{"formula": "(11-20) wurtzite indium monophosphide surface", "sg": "P6_3mc, No. 186", "case": "4.1 Å thick film", "xc": "HSE06@PBE", "CBM depth below vacuum [eV]": 3.32, "observed": "InP (cubic, F-43m): electron affinity = 4.38 eV"}
{"formula": "cadmium tetraphosphide (CdP4)", "sg": "P2_1/c, No. 14", "case": "(010) face, 10.2 Å thick film", "xc": "DFT-HSE06", "remark": "doubtful: the cells may differ in a second way, such as a distortion that only some of them made, so their differences needn't come from the stated change", "CBM depth below vacuum [eV]": 3.90}